DFT results

compound  system  theory  remark  total energy relative to the wurtzite structure [meV per formula unit]
AlN:Zn,Hf (8.33 and 8.33 cat%, respectively), layered hexagonal structure with the layers fixed flat  zero external stress, random alloy modelled by one Al₄₀Zn₄Hf₄N₄₈ SQS  HSE06 on r2SCAN+rVV10 geometries  not checked against measurements  183.4
zinc blende ZnO with Sr on 4.17% of the cation sites  stress-free, one quasi-random Zn46Sr2O48 cell  HSE06 on r2SCAN+rVV10 geometries  not checked against measurements  25.2
layered hexagonal (held flat) AlN with Ca on 8.33% of the cation sites and Hf on 8.33% of the cation sites  stress-free, one quasi-random Al40Ca4Hf4N48 cell  r2SCAN+rVV10  not checked against measurements  190.8
AlN:Mg,Zr (12.5 and 12.5 cat%, respectively), layered hexagonal structure with the layers fixed flat  zero external stress, random alloy modelled by one Al₃₆Mg₆Zr₆N₄₈ SQS  r2SCAN+rVV10  not checked against measurements  116.9